Calculated properties

Ca2GeMnSi2 (Fddd, no. 70) was studied in DFT (PBE), where its lattice constant a equals 8.356 Å, its lattice constant b equals 14.43 Å and its lattice constant c equals 17.12 Å.

Ca4Cu2S5O (C2/m) was studied in DFT (PBEsol), where its lattice constant a equals 5.704 Å, its lattice constant b equals 14.03 Å, its lattice constant c equals 5.700 Å, its density equals 3.412 g/cm³, its mean distance to the nearest neighbour equals 2.313 Å and its β of the conventional cell equals 98.30 °.